First-principles data

At the PBEsol level, Zr2BS MAX phase shows a weighted surface energy γ̄ (Wulff shape) of 1.89 J/m^2, a Wulff area ratio A_{hkl}/A_total for the dominant form of 41 %, a flatness of the equilibrium crystal shape of 1.02, a particle elongation (Gibbs–Wulff construction) of 1, a Wadell sphericity of the Wulff polyhedron of 0.94 and a formation energy ΔE_f for a 5 nm crystallite of -1.056 eV per atom.

At the LDA level, chalcopyrite SnMgAs2 shows a weighted surface energy γ̄ (Wulff shape) of 0.73 J/m^2, a Wulff area ratio A_{hkl}/A_total for the dominant form of 30 %, a flatness of the equilibrium crystal shape of 1, a particle elongation (Gibbs–Wulff construction) of 1.02, a Wadell sphericity of the Wulff polyhedron of 0.96 and a formation energy ΔE_f for a 5 nm crystallite of -0.124 eV per atom.

At the r2SCAN+U level, Mn5Li2F12 [No. 14] shows a weighted surface energy γ̄ (Wulff shape) of 0.56 J/m^2, a Wulff area ratio A_{hkl}/A_total for the dominant form of 21 %, a flatness of the equilibrium crystal shape of 1.13, a particle elongation (Gibbs–Wulff construction) of 1.013, a Wadell sphericity of the Wulff polyhedron of 0.93 and a formation energy ΔE_f for a 5 nm crystallite of -2.927 eV per atom.

At the r2SCAN level, RuSi2 [No. 12] shows a weighted surface energy γ̄ (Wulff shape) of 1.79 J/m^2, a Wulff area ratio A_{hkl}/A_total for the dominant form of 16.6 %, a flatness of the equilibrium crystal shape of 1.01, a particle elongation (Gibbs–Wulff construction) of 1.11, a Wadell sphericity of the Wulff polyhedron of 0.95 and a formation energy ΔE_f for a 5 nm crystallite of -0.296 eV per atom.

At the r2SCAN level, SnTi3N [No. 221] shows a weighted surface energy γ̄ (Wulff shape) of 1.545 J/m^2, a Wulff area ratio A_{hkl}/A_total for the dominant form of 40 %, a flatness of the equilibrium crystal shape of 1, a particle elongation (Gibbs–Wulff construction) of 1, a Wadell sphericity of the Wulff polyhedron of 0.95 and a formation energy ΔE_f for a 5 nm crystallite of -0.798 eV per atom.

At the r2SCAN level, Ga3ZrY [No. 63] shows a weighted surface energy γ̄ (Wulff shape) of 1.15 J/m^2, a Wulff area ratio A_{hkl}/A_total for the dominant form of 48 %, a flatness of the equilibrium crystal shape of 1.02, a particle elongation (Gibbs–Wulff construction) of 1, a Wadell sphericity of the Wulff polyhedron of 0.94 and a formation energy ΔE_f for a 5 nm crystallite of -0.368 eV per atom.

At the r2SCAN level, W4Ta5 [No. 139] shows a weighted surface energy γ̄ (Wulff shape) of 3.06 J/m^2, a flatness of the equilibrium crystal shape of 1.07, a particle elongation (Gibbs–Wulff construction) of 1, a Wadell sphericity of the Wulff polyhedron of 0.94 and a formation energy ΔE_f for a 5 nm crystallite of 0.321 eV per atom.

At the r2SCAN+rVV10 level, wurtzite-stannite CdLi2GeS4 shows a weighted surface energy γ̄ (Wulff shape) of 0.495 J/m^2 and a formation energy ΔE_f for a 5 nm crystallite of -0.904 eV per atom.

According to r2SCAN+rVV10, Nb2CuTe4 [No. 11] has a weighted surface energy γ̄ (Wulff shape) of 0.36 J/m^2, a Wulff area ratio A_{hkl}/A_total for the dominant form of 56 %, a flatness of the equilibrium crystal shape of 2.6, a particle elongation (Gibbs–Wulff construction) of 1.19, a Wadell sphericity of the Wulff polyhedron of 0.75 and a formation energy ΔE_f for a 5 nm crystallite of -0.352 eV per atom.

According to r2SCAN, Zn2La2O5 [No. 15] has a weighted surface energy γ̄ (Wulff shape) of 0.91 J/m^2, a Wulff area ratio A_{hkl}/A_total for the dominant form of 29 %, a flatness of the equilibrium crystal shape of 1.01, a particle elongation (Gibbs–Wulff construction) of 1.14, a Wadell sphericity of the Wulff polyhedron of 0.93 and a formation energy ΔE_f for a 5 nm crystallite of -2.582 eV per atom.

According to r2SCAN, Hf2ScSb [No. 82] has a weighted surface energy γ̄ (Wulff shape) of 1.42 J/m^2, a Wulff area ratio A_{hkl}/A_total for the dominant form of 34 %, a flatness of the equilibrium crystal shape of 1, a particle elongation (Gibbs–Wulff construction) of 1.11, a Wadell sphericity of the Wulff polyhedron of 0.96 and a formation energy ΔE_f for a 5 nm crystallite of -0.274 eV per atom.

According to r2SCAN, V4MgO10 [No. 11] has a weighted surface energy γ̄ (Wulff shape) of 0.53 J/m^2, a Wulff area ratio A_{hkl}/A_total for the dominant form of 51 % and a formation energy ΔE_f for a 5 nm crystallite of -2.546 eV per atom.

According to r2SCAN, HgLi2SiSe4 [No. 121] (face: (0 0 1)) (remark: with most of the surface rearranged) has a weighted surface energy γ̄ (Wulff shape) of 0.36 J/m^2, a Wulff area ratio A_{hkl}/A_total for the dominant form of 55 %, a flatness of the equilibrium crystal shape of 1.07, a particle elongation (Gibbs–Wulff construction) of 1, a Wadell sphericity of the Wulff polyhedron of 0.94 and a formation energy ΔE_f for a 5 nm crystallite of -0.770 eV per atom.

At the r2SCAN+rVV10 level, InMgCuTe3 [No. 20] shows a weighted surface energy γ̄ (Wulff shape) of 0.48 J/m^2, a Wulff area ratio A_{hkl}/A_total for the dominant form of 37 %, a flatness of the equilibrium crystal shape of 1.06, a particle elongation (Gibbs–Wulff construction) of 1.04, a Wadell sphericity of the Wulff polyhedron of 0.909 and a formation energy ΔE_f for a 5 nm crystallite of -0.424 eV per atom.

At the r2SCAN level, Nb2TiC2 [No. 166] shows a weighted surface energy γ̄ (Wulff shape) of 2.354 J/m^2, a Wulff area ratio A_{hkl}/A_total for the dominant form of 74 %, a flatness of the equilibrium crystal shape of 1.03, a particle elongation (Gibbs–Wulff construction) of 1, a Wadell sphericity of the Wulff polyhedron of 0.86 and a formation energy ΔE_f for a 5 nm crystallite of -0.513 eV per atom.

At the r2SCAN level, Zn3La4O9 [No. 14] (remark: with most of the surface rearranged) shows a weighted surface energy γ̄ (Wulff shape) of 0.81 J/m^2, a Wulff area ratio A_{hkl}/A_total for the dominant form of 46 %, a flatness of the equilibrium crystal shape of 1.1, a particle elongation (Gibbs–Wulff construction) of 1.002, a Wadell sphericity of the Wulff polyhedron of 0.89 and a formation energy ΔE_f for a 5 nm crystallite of -2.749 eV per atom.

According to r2SCAN, NbScSi [No. 62] has a weighted surface energy γ̄ (Wulff shape) of 1.77 J/m^2, a Wulff area ratio A_{hkl}/A_total for the dominant form of 26 %, a flatness of the equilibrium crystal shape of 1.107, a particle elongation (Gibbs–Wulff construction) of 1.01, a Wadell sphericity of the Wulff polyhedron of 0.95 and a formation energy ΔE_f for a 5 nm crystallite of -0.382 eV per atom.

According to r2SCAN, Nb2Se3 [P21/m] has a weighted surface energy γ̄ (Wulff shape) of 0.30 J/m^2, a Wulff area ratio A_{hkl}/A_total for the dominant form of 66 %, a flatness of the equilibrium crystal shape of 3.83, a particle elongation (Gibbs–Wulff construction) of 1.02, a Wadell sphericity of the Wulff polyhedron of 0.65 and a formation energy ΔE_f for a 5 nm crystallite of -0.929 eV per atom.

At the r2SCAN level, Hf4BN3 [No. 12] shows a weighted surface energy γ̄ (Wulff shape) of 1.70 J/m^2, a flatness of the equilibrium crystal shape of 1.02, a particle elongation (Gibbs–Wulff construction) of 1, a Wadell sphericity of the Wulff polyhedron of 0.81 and a formation energy ΔE_f for a 5 nm crystallite of -1.457 eV per atom.

According to r2SCAN+rVV10, Ta4TiS10 [No. 12] has a weighted surface energy γ̄ (Wulff shape) of 0.37 J/m^2, a Wulff area ratio A_{hkl}/A_total for the dominant form of 56 %, a flatness of the equilibrium crystal shape of 2.85, a particle elongation (Gibbs–Wulff construction) of 1.01, a Wadell sphericity of the Wulff polyhedron of 0.76 and a formation energy ΔE_f for a 5 nm crystallite of -1.189 eV per atom.

According to r2SCAN+rVV10, Ga2MgLi6 [No. 164] has a weighted surface energy γ̄ (Wulff shape) of 0.76 J/m^2, a Wulff area ratio A_{hkl}/A_total for the dominant form of 25 %, a flatness of the equilibrium crystal shape of 1.04, a particle elongation (Gibbs–Wulff construction) of 1, a Wadell sphericity of the Wulff polyhedron of 0.96 and a formation energy ΔE_f for a 5 nm crystallite of -0.096 eV per atom.

According to r2SCAN, InBaAs [No. 129] has a weighted surface energy γ̄ (Wulff shape) of 0.30 J/m^2, a Wulff area ratio A_{hkl}/A_total for the dominant form of 70 %, a flatness of the equilibrium crystal shape of 1, a particle elongation (Gibbs–Wulff construction) of 1.19, a Wadell sphericity of the Wulff polyhedron of 0.80 and a formation energy ΔE_f for a 5 nm crystallite of -0.793 eV per atom.

According to r2SCAN, CuNb2Si2 [No. 12] has a weighted surface energy γ̄ (Wulff shape) of 1.88 J/m^2, a Wulff area ratio A_{hkl}/A_total for the dominant form of 19 %, a flatness of the equilibrium crystal shape of 1.092, a particle elongation (Gibbs–Wulff construction) of 1.03, a Wadell sphericity of the Wulff polyhedron of 0.94 and a formation energy ΔE_f for a 5 nm crystallite of -0.304 eV per atom.

According to r2SCAN, MgCu2SiTe4 [No. 121] has a weighted surface energy γ̄ (Wulff shape) of 0.40 J/m^2, a Wulff area ratio A_{hkl}/A_total for the dominant form of 28 %, a flatness of the equilibrium crystal shape of 1.273, a particle elongation (Gibbs–Wulff construction) of 1, a Wadell sphericity of the Wulff polyhedron of 0.94 and a formation energy ΔE_f for a 5 nm crystallite of -0.252 eV per atom.